Simulation summary

crystal & system & method & remark & C_Q(²H) [MHz] & electric field gradient asymmetry parameter \\
\hline
amorphous In-Ga-Zn oxide (In:Ga:Zn = 1:3:6) & H atom (neighbours Zn at 1.57 Å (which has 3 O), Zn at 1.85 Å (3 O); nearest O at 2.46 and 2.49 Å) at interstitial H (charge -1; as H on metal; nearest metals Zn at 1.6 Å, Zn at 1.8 Å, Ga at 2.5 Å, Zn at 3.1 Å and In at 3.2 Å) & HSE06 on r2SCAN geometries & such values missed their lab check, which had only other elements; a learned potential made the glass; usually not the lowest form at this charge & 0.067 & 0.37 \\
amorphous mixed oxide of indium, gallium and zinc in the atomic proportions 5:1:3 & H atom (of a hydroxyl; nearest O at 0.985 and 2.30 Å; its O has In at 2.19 Å (which has 6 O), In at 2.32 Å (5 O), In at 2.41 Å (6 O); H at 1.59 Å) at two interstitial H from a split H2 (charge 0; as one H on metal and a hydroxyl; the metals nearest to either H are Zn at 1.7 Å, Zn at 2.0 Å, In at 2.5 Å, In at 2.6 Å and In at 2.6 Å) & HSE06 on r2SCAN geometries & such values missed their lab check, which had only other elements; a learned potential made the glass & 0.241 & 0.04 \\
amorphous mixed oxide of indium, gallium and zinc in the atomic proportions 1:1:2 & H atom (neighbours Ga at 1.65 Å (which has 3 O), Zn at 1.87 Å (3 O); nearest O at 2.81 and 2.92 Å) at an O vacancy holding one H (charge +1; as H on metal; the missing O was bonded to 1 Ga and 2 Zn; nearest metals Ga at 1.9 Å, Zn at 1.9 Å, Zn at 2.5 Å, Ga at 3.3 Å and Zn at 3.4 Å) & LAK on r2SCAN geometries & such values missed their lab check, which had only other elements; a learned potential made the glass & 0.067 & 0.22 \\
amorphous mixed oxide of indium, gallium and zinc in the atomic proportions 1:4:1 & H atom (of a hydroxyl; nearest O at 0.989 and 1.63 Å; its O has Ga at 1.85 Å (which has 5 O), Zn at 1.94 Å (4 O)) at an O vacancy holding two H (charge +2; as one H on metal and a hydroxyl; the missing O was bonded to 3 Ga and 1 Zn; nearest metals Ga at 1.8 Å, Ga at 2.0 Å, Ga at 2.4 Å, Zn at 2.7 Å and Ga at 3.5 Å) & HSE06 on r2SCAN geometries & such values missed their lab check, which had only other elements; a learned potential made the glass & 0.211 & 0.09 \\